Within r2SCAN+U, K₃Sr₂WO₆ in P1̄ is found to have a hole mass 9° off [11̄1] of 19 m_e and a hole mass 17° off [011] of 26 m_e. tysonite-type BiF₃ was studied in r²SCAN, where its hole eff. mass (ab plane) equals 6.8 m_e and its m_h* along c equals 3.1 m_e. Within r2SCAN+rVV10, FrGd2CuS4 in Cmcm is found to have an effective mass of holes in the a direction of 1.1 m_e, a m_h* along c of 3.2 m_e and an effective mass of holes in the b direction of 4.0 m_e. NaSrP in P-62m was studied in r2SCAN+rVV10, where its hole eff. mass (ab plane) equals 1.6 m_e and its m_h* along c equals 0.22 m_e. YCuSe₂ in P1 was studied in r²SCAN, where its hole effective mass at 22° from the c axis equals 0.31 m_e, its m_h* (17° from a*) equals 1.2 m_e and its m_h* (23° from b*) equals 1.4 m_e. Within r²SCAN, BiAlF6 in R-3 is found to have a hole eff. mass (ab plane) of 16 m_e and a m_h* along c of 4.3 m_e. Within r2SCAN+rVV10, K₂PbCdCl₆ in P4mm is found to have a hole eff. mass (ab plane) of 0.80 m_e and a m_h* along c of 0.33 m_e. C₁₆H₂₀N₂OS in P1̄ was studied in r2SCAN+rVV10, where its hole mass 6° off [11̄0] equals 12 m_e and its hole mass 7° off [110] equals 22 m_e. Within r2SCAN+rVV10, RbLiNbCl6 in P-31c is found to have a hole eff. mass (ab plane) of 15 m_e and a m_h* along c of 44 m_e. Within r2SCAN+rVV10, K3La3USe8 in R-3m is found to have a hole eff. mass (ab plane) of 13 m_e. Within r²SCAN, CaCuAs in P6₃/mmc is found to have a hole eff. mass (ab plane) of 0.14 m_e and a m_h* along c of 0.78 m_e. orthorhombic Sb₂Se₃ was studied in r2SCAN+rVV10, where its effective mass of holes in the b direction equals 0.93 m_e, its effective mass of holes in the a direction equals 1.3 m_e and its m_h* along c equals 1.7 m_e. Within r2SCAN+rVV10, NbOIBr in C2 is found to have a m_h* along c of 1.6 m_e, an effective hole mass m_h along the reciprocal axis a* of 4.1 m_e and an effective mass of holes in the b direction of 38 m_e. Sc₄SeS₅ in C2/m was studied in r²SCAN, where its effective mass of holes at 28° to the ab-plane normal equals 0.63 m_e, its effective mass of holes in the b direction equals 1.2 m_e and its effective mass of holes at 28° to the a-axis equals 1.3 m_e. Within r²SCAN, In₆ReO₁₂ in R3̄ is found to have a hole eff. mass (ab plane) of 14 m_e and a m_h* along c of 11 m_e. C₂H₁₂F₅N₆Sb in C2/m was studied in r2SCAN+rVV10, where its effective mass of holes in the b direction equals 6.2 m_e, its effective mass of holes at 2° to the a-axis equals 12 m_e and its effective mass of holes at 2° to the ab-plane normal equals 32 m_e.